First-principles data

According to r2SCAN on r2SCAN+rVV10 geometries, the reaction Hf-O + NH3 → Hf-NH2 + H-O of one molecule with one Hf-O bond in amorphous HfO2 (at one 1.92 Å bond picked for a low transition state and for a low product, with the attacked Hf bonded to 7 O, and the leaving O to 2 Hf at an angle of 113° to the bond) (remark: barely checked against measurements; a learned potential made the glass; other bonds change too; probably about 0.2 eV too low, to judge by coupled cluster on molecules; the search is unsure in glasses with a metal; includes the molecule's move from another atom, where it may react more easily; the attacked bond doesn't fully break) has an activation energy relative to the molecule's lowest-energy state next to the bond of 0.72 eV.